MEAM (force field) gives AlN (F-43m) (under biaxial strain of -1% in the (111) plane) an energy relative to the unstrained cell of 2.539 meV/atom and a mean in-plane stress, positive in tension of -3.967 GPa.
DFT (r2SCAN) gives NaBiS2 (R-3m) (uniaxial strain ε = +2% along [11-20]) an energy relative to the unstrained cell of 2.287 meV/atom and a uniaxial stress, positive in tension of 1.529 GPa.
PET-OMAD-S (machine-learned potential) gives AgPd2AuIn2 (P3m1) (+1.6% biaxial strain in the (11-20) plane) an energy relative to the unstrained cell of 4.552 meV/atom and a mean in-plane stress, positive in tension of 2.554 GPa.
PBE+D3(BJ) gives MgSn5O6 (P4mm) (under biaxial strain of -1.2% in the (001) plane) an energy relative to the unstrained cell of 2.895 meV/atom and a mean in-plane stress, positive in tension of -2.115 GPa.
r²SCAN+D3(BJ) predicts that Al3As2Sb (Imm2) (under biaxial strain of +2% in the (001) plane) has an energy relative to the unstrained cell of 6.182 meV/atom and a mean in-plane stress, positive in tension of 2.015 GPa.
DFT (LDA) predicts that GaAlSb2 (R3m) (uniaxial strain ∥ [0001]: -2.25%, transverse dimensions constant) has an energy relative to the unstrained cell of 5.097 meV/atom and a uniaxial stress, positive in tension of -2.623 GPa.
GFN1-xTB (tight binding) gives SiGe (Ama2) (uniaxial strain ∥ [010]: +2%, transverse dimensions constant) an energy relative to the unstrained cell of 3.227 meV/atom and a uniaxial stress, positive in tension of 2.218 GPa.
revTPSS predicts that Al2O3 (R3m) (under biaxial strain of +0.75% in the (0001) plane) has an energy relative to the unstrained cell of 1.588 meV/atom and a mean in-plane stress, positive in tension of 4.026 GPa.